DFT results

Mn₂NiAl₃ (P4/mmm), (110)-oriented surface, 7.8 Å thick layer | LDA | calculated band gap 0.00 eV